* LuCu3Fe4O12 [Im-3]: DFT-PBE highest magnetic moment on any atom 2.34 Bohr magnetons, net magnetization 0.63 T, abs((N_↑ − N_↓)/(N_↑ + N_↓)) at EF 39 %, ferromagnetic stabilization energy relative to the lowest competing magnetic order 33 meV per magnetic atom
* FeV2SbO8 [Cmmm]: r2SCAN+U highest magnetic moment on any atom 3.99 Bohr magnetons, net magnetization 0.00 T, ferromagnetic stabilization energy relative to the lowest competing magnetic order -34 meV per magnetic atom
* GdBiFe2O6 [No. 26]: r2SCAN+U highest magnetic moment on any atom 6.86 Bohr magnetons, net magnetization 0.00 T, ferromagnetic stabilization energy relative to the lowest competing magnetic order -138 meV per magnetic atom
* La2V2As2O3 [No. 139]: DFT-r2SCAN highest magnetic moment on any atom 1.32 Bohr magnetons, net magnetization 0.00 T, abs((N_↑ − N_↓)/(N_↑ + N_↓)) at EF 0.0 %, ferromagnetic stabilization energy relative to the lowest competing magnetic order -17.2 meV per magnetic atom
* TaVN3 [Pnma]: DFT-r2SCAN highest magnetic moment on any atom 0.52 Bohr magnetons, net magnetization 0.00 T, abs((N_↑ − N_↓)/(N_↑ + N_↓)) at EF 0.0 %, ferromagnetic stabilization energy relative to the lowest competing magnetic order -10 meV per magnetic atom
* Ni10Rh3H5 [No. 12]: DFT-r2SCAN highest magnetic moment on any atom 0.91 Bohr magnetons, net magnetization 0.62 T, abs((N_↑ − N_↓)/(N_↑ + N_↓)) at EF 78 %, ferromagnetic stabilization energy relative to the lowest competing magnetic order 72 meV per magnetic atom
* Ni3Se2S [P63/mmc]: DFT-r2SCAN highest magnetic moment on any atom 1.19 Bohr magnetons, net magnetization 0.00 T
* MoMn3N [Pm-3m]: DFT-r2SCAN (remark: the magnetic order is undecided) highest magnetic moment on any atom 2.75 Bohr magnetons, net magnetization 0.00 T, abs((N_↑ − N_↓)/(N_↑ + N_↓)) at EF 0.0 %
* Tl3Mo2Cl9 [No. 160]: r2SCAN+U highest magnetic moment on any atom 2.07 Bohr magnetons, net magnetization 0.00 T
* Na3TiCl6 [No. 14]: r2SCAN+U+rVV10 (remark: the magnetic order is undecided) highest magnetic moment on any atom 0.84 Bohr magnetons, net magnetization 0.05 T, ferromagnetic stabilization energy relative to the lowest competing magnetic order 0.0 meV per magnetic atom
* Mn2O3(OH) [No. 4]: r2SCAN+U highest magnetic moment on any atom 3.23 Bohr magnetons, net magnetization 1.33 T, abs((N_↑ − N_↓)/(N_↑ + N_↓)) at EF 100 %, ferromagnetic stabilization energy relative to the lowest competing magnetic order 47 meV per magnetic atom
* Tl2Mn2CrS4 [Ibam]: r2SCAN+rVV10 highest magnetic moment on any atom 3.84 Bohr magnetons, net magnetization 0.00 T, ferromagnetic stabilization energy relative to the lowest competing magnetic order -341.1 meV per magnetic atom